DFT results

Formula	Symmetry	System	Theory	Remark	Result
Sc3ZnAl3Si2	P-62m	-	GGA-PBEsol	-	softest optical mode frequency at q = 0 (negative if unstable) 147.3 cm-1
alpha-Li3N	-	S on the N site, 1 in 8	GGA-PBEsol	doubtful: the moment doesn't fit the electron count, so bands are partly filled on this k-mesh	net spin magnetic moment per cell 0.704 Bohr magnetons; largest atomic spin magnetic moment 0.010 Bohr magnetons
ZrGe3	Cmcm	-	PBEsol+D3(BJ)	-	bulk modulus 121 GPa
TaWSe2Te2	P3m1	S on the Se site (site 2 of 4), 1 in 12	optB88-vdW	-	near-Fermi-level density of states (DOS, window half-width ≈ 0.4 eV) 0.411 states/eV per atom
Ag2Zn3Ga2	C2/m	(1 0 0) surface, 17.3 Å film	HSE	-	near-Fermi-level density of states (DOS, window half-width ≈ 0.2 eV) 0.267 states/eV per atom
V4Mo3Fe	P4/mmm	neutral Mo vacancy (8-fold site), 32-atom cell	r²SCAN	doubtful	near-Fermi-level density of states (DOS, window half-width ≈ 0.4 eV) 0.774 states/eV per atom; spin polarization near E_F 8.29 %; net spin magnetic moment per cell 4.205 Bohr magnetons; largest atomic spin magnetic moment 2.520 Bohr magnetons
Sc4CSe2S	Cmmm	-	BLYP	-	calculated energy gap 0.0 eV
D019 MoCo3	-	Ni on the Mo site, 1 in 6	TM	-	spin polarization near E_F -18.04 %; net spin magnetic moment per cell 12.38 Bohr magnetons; largest atomic spin magnetic moment 0.986 Bohr magnetons
RhPd2Pt6	Immm	-	GGA-PBEsol	-	cell volume per atom 15 Å³/atom
NbPtS2Se2	Pm	-	rVV10	-	bulk modulus 43 GPa
Sc6SnSe5	C2/m	neutral Sn-on-Se antisite defect (site 1 of 3), 36-atom cell	HSE	-	near-Fermi-level density of states (DOS, window half-width ≈ 0.4 eV) 0.378 states/eV per atom
Ti6Ir7Al16	Fm-3m	Rh substituting for Ir (site 2 of 2), 1 in 7	r²SCAN+rVV10	-	near-Fermi-level density of states (DOS, window half-width ≈ 0.4 eV) 0.512 states/eV per atom